DFT results

1. MgPd5Se (P4/mmm): MS-B86bl formation enthalpy -0.4 eV per atom
2. MgCu2-type LaCo<sub>2</sub>: HSE06 formation enthalpy 0.1 eV per atom
3. rhombohedral calcium lanthanum yttrium oxide (Ca<sub>3</sub>LaY<sub>3</sub>O<sub>9</sub>) (R3): r²SCAN formation enthalpy -3.5 eV per atom
4. rhombohedral ordered CdS<sub>0.4</sub>Se<sub>0.2</sub>Te<sub>0.4</sub> (R3m): r²SCAN formation enthalpy -0.7 eV per atom